Calculated properties

We ran DFT (r2SCAN) on ZrRh6Al5 [Cmmm] and found that its mean interband ε2 from 800 to 2500 nm is 26.

We ran r2SCAN+rVV10 shifted to the HSE06 gap on Cs2SiSe4 [C2/m] and found that its refractive index at long wavelengths is 2.13, its electronic permittivity is 4.54, its refractive index at 589 nm is 2.26, its birefringence at long wavelengths is 0.334, its birefringence at 589 nm is 0.444 and its Abbe number is 11.

When Ti2Ni2SrO7 [Fmm2, #42] is calculated with r2SCAN+U shifted to the HSE06 gap, the refractive index at long wavelengths is 2.17, the electronic permittivity is 4.71, the refractive index at 589 nm is 2.24, the birefringence at long wavelengths is 0.057, the birefringence at 589 nm is 0.065 and the Abbe number is 23.

When Mg2SbO6As [Cmcm, #63] is calculated with DFT (r2SCAN), the electrons per atom (filled shells, Sb 5s) is 1.6, the band centre from the valence band top (filled shells, Sb 5s) is -6.10 eV, the electrons per atom (filled shells, Sb 5p) is 1.5, the band centre from the valence band top (filled shells, Sb 5p) is -3.29 eV, the electrons per atom (filled shells, As 4s) is 0.5 and the band centre from the valence band top (filled shells, As 4s) is -8.58 eV.

When beta-Er2Si2O7 is calculated with DFT (r2SCAN), the elastic constant (C44) is 86.1 GPa, the elastic constant (C55) is 92.1 GPa, the elastic constant (C66) is 58.4 GPa, the elastic constant (C15) is -22.5 GPa, the elastic constant (C25) is 43.1 GPa and the elastic constant (C35) is 15.3 GPa.

We ran DFT (r2SCAN) on ScAu5Zn4 [P4/mmm] and found that its colour CIELAB (L*) is 83, its colour CIELAB (a*) is 5, its colour CIELAB (b*) is 4 and its colour CIELAB (C*) is 6.

We ran r2SCAN+rVV10 on ScInS3 [Cmc21] and found that its electron mass (along a) is 0.67 m_e, its electron mass (along c) is 1.1 m_e and its electron mass (along b) is 5.6 m_e.

We ran DFT (r2SCAN) on AuNbZr6 [I4/mmm, #139] and found that its volume is 21.5 Å³ per atom.

We ran r2SCAN+rVV10 shifted to the HSE06 gap on Ba2LaGaTe5 [P-1] and found that its computed onset above band gap is 0.65 eV, its onset of direct absorption at 10 per μm is 2.75 eV, its direct absorption at 589 nm is 0.28 per μm and its efficiency of an ideal solar cell 0.5 μm thick by direct absorption is 12.8 %.

We ran r2SCAN + SOC on BaCaPb2Cl8 [Pmmm] and found that its valence spin splitting is 0.00 meV, its valence spin splitting coefficient α is 0.00 eV Å, its conduction spin splitting is 0.00 meV and its conduction spin splitting coefficient α is 0.00 eV Å.

We ran DFT (r2SCAN) on Sn3Au2Ca [C2/m, #12] and found that its absorption of a small sphere in water (400 to 700 nm) is 14 μm²/μm³ and its absorption of a small sphere in water (700 to 1350 nm) is 4.2 μm²/μm³.

We ran DFT (r2SCAN) on Pt2CoV2 [C2/m, #12] and found that its nearest neighbours (V–Pt) is 2.59 Å and its nearest neighbours (V–Co) is 2.61 Å.

When V6InSe8 [P-1, #2] is calculated with DFT (r2SCAN), the band centre from the valence band top (filled shells, Se 4p) is -3.55 eV.

When Pt2CoLa6Br3 [C2/m, #12] is calculated with r2SCAN+rVV10, the energy of formation is -1.27 eV per atom.

When Pd3Ag2O8 [C2/m, #12] is calculated with DFT (r2SCAN), the electrons per atom (filled shells, Ag 4d) is 9.5, the band centre from the Fermi level (filled shells, Ag 4d) is -2.68 eV, the electrons per atom (filled shells, Pd 4d) is 7.9, the band centre from the Fermi level (filled shells, Pd 4d) is -4.13 eV, the electrons per atom (filled shells, O 2p) is 4.8 and the band centre from the Fermi level (filled shells, O 2p) is -3.68 eV.

We ran r2SCAN+rVV10 on YLaTl2Se4 [P2/m, #10] and found that its distance to the next valence band is 0.74 eV.

We ran DFT (r2SCAN) on RhNi2Mo [I-4m2, #119] and found that its reflectance (450 nm) is 73 %, its reflectance (550 nm) is 65 %, its reflectance (633 nm) is 63 % and its reflectance (650 nm) is 63 %.

We ran r2SCAN+rVV10 on C12H32Br2CoO10 [P-1, #2] and found that its energy above hull is 158 meV/atom, its cohesive energy is 4.09 eV/atom and its density is 1.82 g/cm³.

When SnNi5S [P4/mmm, #123] is calculated with DFT (r2SCAN), the computed band gap is 0.00 eV.

When Ra4TeSe3 [Pmmm] is calculated with r2SCAN+rVV10, the nearest neighbours (Ra–Se) is 3.37 Å and the nearest neighbours (Ra–Te) is 3.46 Å.

We ran DFT (r2SCAN) on Ir4Ni [R-3m, #166] and found that its reflectance (450 nm) is 72 %, its reflectance (550 nm) is 74 %, its reflectance (633 nm) is 76 % and its reflectance (650 nm) is 76 %.

When Au5CuMg6 [Cmmm, #65] is calculated with DFT (r2SCAN), the interband ε2 (3 eV) is 3.1 and the interband ε2 (5 eV) is 2.8.

We ran r2SCAN shifted to the HSE06 gap on AgSbF4 [I41md, #109] and found that its refractive index at long wavelengths is 1.69, its electronic permittivity is 2.86, its refractive index at 589 nm is 1.74, its birefringence at long wavelengths is 0.073, its birefringence at 589 nm is 0.088 and its Abbe number is 21.

When Mn2ZnGeO6 [R3, #146] is calculated with r2SCAN+U, the quadrupole coupling size (Ge) is 8.21 MHz and the highest NQR line (Ge) is 1.37 MHz.